Calculated properties

* Al3Ga5PtO14 (space group P1): DFT-r2SCAN formation enthalpy -2.26 eV atom⁻¹
* CsAcTe2 (space group R-3m): r2SCAN+rVV10 formation enthalpy -1.78 eV atom⁻¹
* Hf3ZnN2 (space group P63/mmc): DFT-r2SCAN formation enthalpy -1.32 eV atom⁻¹
* ZnK2O2 (space group Ibam): DFT-r2SCAN formation enthalpy -1.48 eV atom⁻¹
* WTiBi2O8 (space group P2221): DFT-r2SCAN formation enthalpy -2.19 eV atom⁻¹
* SnCo (space group P6/mmm): DFT-r2SCAN formation enthalpy 0.06 eV atom⁻¹ [experimental value: formation enthalpy -7 kcal/mol, or -0.152 eV/atom (298 K)]
* SnCd3 (space group Pm-3m): DFT-r2SCAN formation enthalpy 0.10 eV atom⁻¹
* VSn2GaLa12O24 (space group R-3): DFT-r2SCAN formation enthalpy -3.19 eV atom⁻¹